Q: What does PBEsol give for AgMg2GaSe4 (space group I-42m)?
A: The lowest optical phonon at the zone centre (negative if imaginary) is 42.38 cm⁻¹, the mean electronic relative permittivity is 6.529 and the long-wavelength refractive index (mean over directions) is 2.555.

Q: What does PBEsol give for Mn2CoAl (space group F-43m) (uniaxial strain ε = -1% along [001]) (remark: doubtful)?
A: The lowest optical phonon at the zone centre (negative if imaginary) is 257.6 cm⁻¹.

Task: estimate the PET-OMat-S+D3(BJ) (machine-learned potential) result for trigonal potassium hexahydridosilicate.
Answer: lowest optical phonon at the zone centre (negative if imaginary) 119.7 cm⁻¹

Q: What does HSE06 give for Sr2BaIn (space group P4mm)?
A: The lowest optical phonon at the zone centre (negative if imaginary) is 50.39 cm⁻¹.